Calculations on Rb3ReO4 (Imm2) with DFT (PBEsol) (remark: doubtful) yield a 193 nm refractive index of 1.482 and an extinction coefficient κ (λ = 193 nm) of 0.574.
With hybrid DFT (HSE06), we obtain for Ga3AlAu4Zr4 (P-43m) (+3% uniaxial strain along [001]) (remark: doubtful: two programs disagree under PBEsol) a 193 nm refractive index of 1.473.
Calculations on Ga3In3AsSb5 (Pmm2) with DFT (PBEsol) (remark: doubtful) yield a 193 nm refractive index of 0.574.
Calculations on Ta8SeS3 (I4mm) (at 12 GPa) with r²SCAN+D3(BJ) (remark: doubtful) yield a 193 nm refractive index of 2.339.
Calculations on BiLiO2 (P6_3/mmc) with DFT (PBEsol) yield a 193 nm refractive index of 1.947, an extinction coefficient κ (λ = 193 nm) of 1.271, a zero-frequency electronic refractive index (directional average) of 2.266 and an extraordinary minus ordinary refractive index of -0.649.
Calculations on In3B3N4As2 (Amm2) (on the lattice of Ga3B3N4As2) with rev-vdW-DF2 yield a 193 nm refractive index of 1.716 and an extinction coefficient κ (λ = 193 nm) of 2.095.
With r²SCAN+rVV10, we obtain for SnC6Si (Amm2) (+1% uniaxial strain along [010]) a 193 nm refractive index of 1.092 and an extinction coefficient κ (λ = 193 nm) of 0.926.
Calculations on GaAl4N4As (I-4m2) with MVS yield a 193 nm refractive index of 3.144 and an extinction coefficient κ (λ = 193 nm) of 1.590.
Calculations on CoTaSi (P-42m) with DFT-LDA (remark: doubtful) yield a 193 nm refractive index of 1.387.
Calculations on PbHgSe (P4/nmm) with MGGAC yield a 193 nm refractive index of 0.780 and an extinction coefficient κ (λ = 193 nm) of 1.720.
Calculations on Na2TeF6 (P-31m) (P-31m order with 33% unlike pairs) with DFT (PBEsol) (remark: doubtful: two programs disagree under PBEsol) yield a 193 nm refractive index of 1.391.
With rev-vdW-DF2, we obtain for PtVS3Se (Pm) a 193 nm refractive index of 1.582 and an extinction coefficient κ (λ = 193 nm) of 1.617.